{"compound": "clean (111) surface of iridium", "system": "surface Ir atom (bonded to H and 9 Ir, and to Se of the adsorbate; 0.1 Å above the adsorbate-free surface's top heavy atom) beside reacted H2Se (split into Se (on Ir) and 2 × H (on Ir)), 0.98 nm⁻² coverage", "method": "r²SCAN on r²SCAN+rVV10 geometries", "remark": "other products may be lower", "ground-state partial charge on Ir from Bader analysis [e]": 0.00, "net Bader charge of the core-ionized iridium atom, core-hole charge included [e]": -0.15}